r2SCAN+D3(BJ)-ATM gives the (11-20) surface of LaAu2ZnGa2 (P-3m1) (4.4 Å film) a density of states within about 0.2 eV of the Fermi energy of 0.617 states/eV per atom.
DFT-PBEsol predicts that ZrTi4NbN6 (No. 156) has a density of states within about 0.4 eV of the Fermi energy of 0.401 states/eV per atom.
DFT-r2SCAN predicts that Zr substituting for Zn in Cu2ZnGeTe4 (I-42m) (1 in 4) (remark: doubtful) has a total magnetization of the cell of 0.461 μ_B and a largest local spin magnetic moment μ_spin of 0.237 μ_B.
DFT-r2SCAN predicts that NaAu3Co4O8 (No. 44) (remark: doubtful) has a harmonic mean of the directional hole effective masses of 3.345 m0.
DFT (LDA) predicts that Zn substituting for Pd in HfPd (Cmcm) (1 in 12) (remark: doubtful: it includes the strain energy of another functional's geometry) has a ΔE_sub of 1.20 eV.
r2SCAN+D3(BJ) predicts that vanadium on the hafnium site (site 1 of 3) in Hf3Ti2Se9Te (No. 156) (1 out of 9) has a ΔE_sub of 2.49 eV.
vdW-DF-cx predicts that the Sc4AsSe4(110) surface (No. 87) (18.0 Å thick film) has a workfunction of 3.71 eV.
DFT-r2SCAN gives Ca3Mg2NbO6 (C2) a calculated E_gap of 0.00 eV.
DFT-HSE06 gives the MgMnP(100) surface (No. 129) (9.3 Å thick film) a magnetic moment of 1.29 μ_B/atom.
DFT-HSE06 predicts that the MoRuAl(110) surface (No. 107) (8.3 Å thick film) has a workfunction of 4.63 eV.
DFT-r2SCAN predicts that neutral Ni_Mn in MnNiCu2 (No. 119) (supercell size: 32 atoms) has a density of states within about 0.4 eV of the Fermi energy of 0.418 states/eV per atom, a spin polarisation near the Fermi level of -17.61 %, a total magnetization of the cell of 31.47 μ_B and a largest local spin magnetic moment μ_spin of 3.845 μ_B.
vdW-DF-C09 gives Hf3Zr2N4 (C2/m) (remark: doubtful: it includes the strain energy of another functional's geometry) an E_f of -2.01 eV/atom.
DFT-r2SCAN predicts that the RhBi2(001) surface (No. 14) (9.3 Å thick film) has an average nearest-neighbor distance ⟨dNN⟩ of 2.662 Å, a geometric slab thickness excluding atomic radii of 7.462 Å and a shortest interatomic distance of 2.605 Å.
DFT-HSE06 predicts that the (101) surface of FePt5 (P4/mmm) (8.0 Å film) has a magnetic moment of 0.94 μ_B/atom.
DFT-r2SCAN gives Mg4Co (No. 87) a density of states within about 0.4 eV of the Fermi energy of 0.423 states/eV per atom.
MS-PBEl gives a neutral Xe interstitial in Ti2AlSn (P4/mmm) (32-atom cell, from the pure elements) (remark: doubtful: it includes the strain energy of another functional's geometry) an energy of formation of 9.66 eV.